PET-OMat-S (machine-learned potential) predicts that V2HfTa2C5 (Immm) (-0.8% biaxial strain in the (010) plane) has a total energy per atom referenced to zero strain of 2.743 meV per atom and an avg. in-plane stress (+ = tension) of -5.297 GPa.
revTPSS gives TiV$_{3}$Co$_{4}$Si$_{4}$ (Pm) (remark: doubtful: it includes the strain energy of another functional's geometry) an enthalpy of formation of -0.72 eV/atom.
PBE+D3 gives zinc-blende CdTe a n$_{e}$ − n$_{o}$ of 0.000.
SCAN gives GeSiN$_{2}$O (Cc) a calculated band gap of 4.46 eV.
LDA predicts that VW$_{2}$MoSi$_{8}$ (P4/mmm) has a density of states N(E) averaged over approximately E$_{F}$ ± 0.4 eV of 0.224 states/eV per atom.
GGA-PBE predicts that MgFeO3 (R-3) has an enthalpy of formation of -1.81 eV/atom.
revPBE predicts that BiFe$_{2}$AlO$_{6}$ (R3) has an average electron effective mass of 1.71 m₀.
GGA-PBE gives Mg3CdZn2Se6 (P3m1) (+2.25% shear strain between [1-100] and [0001]) a mean nearest-neighbor separation of 2.545 Å, a smallest first-neighbour distance of selenium of 2.483 Å and a maximum first-shell Se–neighbour separation r$_{max}$ of 2.671 Å.
r²SCAN predicts that Ni$_{2}$ZrO$_{4}$ (C2/c) has a magnetic moment per atom of 0.00 μB per atom.
GGA-PBE predicts that BaPbZrHfO$_{6}$ (Pmm2) has a volume of 14.9 Å³/atom.
rev-vdW-DF2 gives Sc$_{2}$Ge$_{2}$Te$_{5}$ (P$\bar{3}$m1) (ε_[1$\bar{1}$00] = -1%, uniaxial) a mean transverse normal strain of 0.236 %.
r²SCAN predicts that NbSi$_{6}$C$_{7}$ (R3m) (+2% biaxial strain parallel to (0001), zero out-of-plane strain) has a mean nearest-neighbor separation of 1.918 Å, a smallest first-neighbour distance of silicon of 1.893 Å and a maximum first-shell Si–neighbour separation r$_{max}$ of 1.933 Å.